Q: What does hybrid DFT (HSE06) give for the phosphorus-phosphorus pair (P_Si–P_Si) in β-silicon nitride (minimum-energy configuration at every charge state) (remark: not checked against measurements)?
A: The (2-/0) CTL above the VBM is 4.59 eV, the shift per unit pressure of the (0/-2) defect level measured from the valence band edge, ET − EV is 17 meV/GPa and the pressure dependence of the (0/-2) level depth below EC, d(EC − ET)/dP is -3 meV/GPa.

Task: estimate the r²SCAN+rVV10 result for an m-HfO2 (001) slab in vacuum (P21/c, 6 cation layers) (1 NH3 adsorbed on each surface per 26 Å² cell) (remark: not checked against measurements; sensitive to the arrangement of H).
Answer: interplanar spacing of cation planes 1 and 2, indexed from the surface with the higher vacuum energy level 2.599 angstrom, interplanar spacing of cation planes 2 and 3, indexed from the surface with the higher vacuum energy level 2.595 angstrom, interplanar spacing of cation planes 3 and 4, indexed from the surface with the higher vacuum energy level 2.595 angstrom, interplanar spacing of cation planes 4 and 5, indexed from the surface with the higher vacuum energy level 2.594 angstrom and interplanar spacing of cation planes 5 and 6, indexed from the surface with the higher vacuum energy level 2.576 angstrom

Q: What does HSE06 (partly with r²SCAN force constants) + T-matrix and Boltzmann transport give for nitrogen in an interstitial position (N_i) in magnesium oxide (charge -1, defect conc. 1E20 cm-3, w/o free-carrier scattering) (remark: the same calculation in r2SCAN missed its lab check on dopants that give free carriers; the defect's scattering is probably a little low)?
A: The κ_lat(200 K) is 57.1 W m-1 K-1, the κ_lat(400 K) is 30.9 W m-1 K-1 and the κ_lat(600 K) is 20.7 W m-1 K-1.

Task: estimate the PBEsol (partly with r²SCAN force constants) + T-matrix and Boltzmann transport result for Sb on C's site in 3C-SiC in F-43m (charge +1, no free-carrier scattering) (remark: the same calculation in r2SCAN missed its lab check on dopants that give free carriers; the defect's scattering is probably a little low; may not be converged in the phonon mesh).
Answer: lattice thermal conductivity at 300 K for a defect concentration of 1 × 10¹⁷ cm⁻³ 477 W m-1 K-1, phonon heat conductivity for 1 × 10¹⁸ defects per cubic centimetre at 300 K 446 W m-1 K-1, lattice thermal conductivity κl (300 K, 1e19 defects/cm³) 346 W m-1 K-1 and lattice thermal conductivity (LTC) with 1 × 10^20 defects/cm^3 at T = 300 K 167 W m-1 K-1